Simulation summary

rev-vdW-DF2//r2SCAN+rVV10 gives the reaction O-Hf(NEtMe)3* + AcOH → O-Hf(NEtMe)2(OAc)* + HNEtMe (co-reactant's ligand exchange; following O-H* + Hf(NEtMe)4 → O-Hf(NEtMe)3* + HNEtMe; the grafted Hf is bonded to one O and one OH of the surface) on α-cristobalite SiO2(101) with 4.9 single Si-OH groups per nm² (A = 1.63 nm² per surface cell) (remark: not checked against measurements; includes a rearrangement after desorption; other bonds change too) a desorption energy of the gaseous product of -0.20 eV.
rev-vdW-DF2//r2SCAN+rVV10 gives the etch step (*Ge)GeCl3 + Br(g) → *Ge• + GeBrCl3(g) (Br• breaking the last Ge-Ge back bond; once the site has reacted with 2 Cl2) on Cl-terminated Ge(100)-(2×1), one Cl per dimer atom (surface area of 1.28 nm² per cell) (remark: not checked against measurements; includes the strain of a crowded layer) a desorption energy of the gaseous product of 0.32 eV.
RPBE//r2SCAN+rVV10 gives the etch step (*Ge)2(*SiH)Ge• + Br2(g) → (*Ge)2(*SiH)GeBr + Br(g) (the dangling bond taking Br from Br2) on Si0.5Ge0.5(100)-(2×1), with one H on each dimer atom (1.22 nm² cell) (remark: not checked against measurements; one random arrangement of the alloy; other bonds change too; the by-product is still bonded) a desorption energy of the gaseous product of 0.58 eV.
HSE06-D3(BJ)//r2SCAN+rVV10 predicts that the reaction N-H* + V(NMe2)4 → N-V(NMe2)3* + HNMe2 (first ligand exchange) on β-Si3N4(0001) with 6.0 NH2 and 6.0 NH per nm² (1.50 nm² cell) (remark: not checked against measurements; includes a rearrangement after desorption) has a desorption energy of the gaseous product of -0.87 eV.
r2SCAN+rVV10 predicts that the etch step (*Si)3Si• + PF5(g) → (*Si)3SiF + PF4(g) (the dangling bond taking F from PF5) on Si(111), with one F on each top Si atom (1.15 nm² cell) (remark: not checked against measurements) has a desorption energy of the gaseous product of 0.20 eV.
RPBE//r2SCAN+rVV10 predicts that the etch step *In + *PH2 + HF(g) → *In-F + PH3(g) (HF turning PH2 into PH3; once the site has reacted with 2 HF) on clean InP(110) surface (simulation cell of 1.47 nm²) (remark: not checked against measurements; a better way to the gas may need less) has a desorption energy of the gaseous product of 0.57 eV.
RPBE//r2SCAN+rVV10 gives the etch step *Al + *NH2 + HCl(g) → *Al-Cl + NH3(g) (HCl turning NH2 into NH3; once the site has reacted with 1 HCl) on (OH + H)/AlN(10-10) (1 OH per top Al site, 1 H per top N site) (simulation cell of 0.93 nm²) (remark: not checked against measurements; a better way to the gas may need less; includes a rearrangement after desorption; includes the relief of any strain from the step before; other bonds change too; the surface is metastable, as it has a lower form) a desorption energy of the gaseous product of -0.15 eV.
r2SCAN+rVV10 predicts that the etch step *WF5 + *F → WF6(g) (the W is an adatom, and takes F from the terrace) on W(110) with 0.9 F/nm² on the terrace (surface area of 1.13 nm² per cell) (remark: not checked against measurements) has a desorption energy of the gaseous product of 2.09 eV.
RPBE//r2SCAN+rVV10 gives the etch step *SbH2 + *SbH → *Sb + SbH3(g) (SbH3 forming from SbH2 and a neighbouring SbH; once the site has reacted with 3 HCl) on clean GaSb(110) surface (simulation cell of 1.58 nm²) (remark: not checked against measurements; a better way to the gas may need less; includes a rearrangement after desorption; other bonds change too) a desorption energy of the gaseous product of -0.20 eV.
HSE06-D3(BJ)//r2SCAN+rVV10 predicts that the etch step *Ga + *AsH2 + HBr(g) → *Ga-Br + AsH3(g) (HBr turning AsH2 into AsH3, with its Br going to Ga; once the site has reacted with 2 HBr) on bare In0.5Ga0.5As(110) (1.46 nm² cell) (remark: not checked against measurements; a better way to the gas may need less; includes a rearrangement after desorption; the alloy is an ordered stand-in) has a desorption energy of the gaseous product of 0.24 eV.
r2SCAN+rVV10 predicts that the etch step *RuF3 + *F → RuF4(g) (the Ru is an adatom, and takes F from the terrace) on RuAl(110) with 9.0 F per nm² on the terrace (surface area of 1.00 nm² per cell) (remark: not checked against measurements; other bonds change too; r2SCAN+rVV10's magnetism here may be an artefact; the open-shell product is less sure) has a desorption energy of the gaseous product (from its lowest adsorbed form found) of 4.05 eV.
ωB97M-V//r2SCAN+rVV10 gives the ligand transfer F* + Hhfac → hfac* + HF, which hands hfac to a top Al atom (originally bonded to 5 F) on α-AlF3(11-20) (1.39 nm² cell) (remark: not checked against measurements; includes a rearrangement after desorption) a desorption energy of the gaseous product of -0.46 eV.
HSE06-D3(BJ)//r2SCAN+rVV10 gives the etch step *OH + *OH → *O + H2O(g) (H2O forming from OH and a neighbouring OH; once the site has reacted with 2 HF) on adsorbate-free hexagonal La2O3(0001) (simulation cell of 1.20 nm²) (remark: not checked against measurements; other bonds change too) a desorption energy of the gaseous product of 0.79 eV.
RPBE//r2SCAN+rVV10 predicts that the reaction O-H* + O-B(OH)2* → (O)2B(OH)* + H2O (condensation; following O-H* + BCl3 → O-BCl2* + HCl and then O-BCl2* + H2O → O-BCl(OH)* + HCl and then O-BCl(OH)* + H2O → O-B(OH)2* + HCl; the grafted B is bonded to one O of the surface) on hydroxylated α-phase Al2O3(0001) at 15.3 bridging OH per nm² (in-plane supercell area of 1.37 nm²) (remark: not checked against measurements; includes a rearrangement after desorption) has a desorption energy of the gaseous product of -0.79 eV.
RPBE//r2SCAN+rVV10 predicts that the ligand transfer F* + Htfac → tfac* + HF (tfac = trifluoroacetylacetonate), which hands tfac to a top Hf atom (originally bonded to 5 F and 3 O) on fluorinated monoclinic HfO2(-111) surface at a F coverage of 18.3 nm⁻² (surface area of 1.31 nm² per cell) (remark: not checked against measurements; includes a rearrangement after desorption; the starting site has a lower form; the surface is metastable, as it has a lower form) has a desorption energy of the gaseous product of -1.39 eV.
RPBE//r2SCAN+rVV10 predicts that the etch step *OH + *OH → *O + H2O(g) (H2O forming from OH and a neighbouring OH; once the site has reacted with 2 HCl) on bare (111)-oriented bixbyite In2O3 surface (simulation cell of 1.78 nm²) (remark: not checked against measurements; a better way to the gas may need less; the product is barely a minimum) has a desorption energy of the gaseous product of 0.59 eV.
r2SCAN+rVV10 gives the reaction H* + H* → H2(g) (recombinative desorption) at two neighbouring top atoms (Ga-H and Ga-H) on H-covered GaN(0001), with one Sc atom in the nearest like top site that isn't bonded to the site (0.75 ML H coverage, 1.05 nm² surface cell) (remark: not checked against measurements; includes a rearrangement after desorption) a desorption energy of the gaseous product of -0.80 eV.
rev-vdW-DF2//r2SCAN+rVV10 gives the reaction NH3(g) + C2H5* → NH2* + C2H6(g) (exchange with a surface group; the molecule's H atom bonds to the surface group's C atom, and the rest of the molecule stays on the surface) at a surface In atom on otherwise H-covered InN(0001) (H on three top atoms in four, a neighbouring In bears H, 1.30 nm² cell) (remark: not checked against measurements; includes a rearrangement after desorption) a desorption energy of the gaseous product of -0.19 eV.
rev-vdW-DF2//r2SCAN+rVV10 gives the reaction N-H* + Ta(NtBu)(NEtMe)3 → N-Ta(NtBu)(NEtMe)2* + HNEtMe (first ligand exchange) on θ-TaN(0001) terminated by a full layer of NH at the sites of the next N layer (A = 0.89 nm² per surface cell) (remark: not checked against measurements; includes a rearrangement after desorption; its electronic state is in doubt) a desorption energy of the gaseous product of -0.13 eV.
r2SCAN+rVV10 gives the etch step *CoF + *F → CoF2(g) (the Co is an adatom, and takes F from the terrace) on Co(0001) with 1.2 F/nm² on the terrace (surface area of 0.84 nm² per cell) (remark: not checked against measurements; the open-shell product is less sure; the product is barely a minimum) a desorption energy of the gaseous product of 2.52 eV.
r2SCAN+rVV10 predicts that the ligand transfer F* + Hacac → acac* + HF, which hands acac to a top Li atom (originally bonded to 5 F) on (100) facet of LiF (surface area of 1.18 nm² per cell) (remark: not checked against measurements; includes a rearrangement after desorption; other bonds change too; the ligand ends on another atom) has a desorption energy of the gaseous product of -0.18 eV.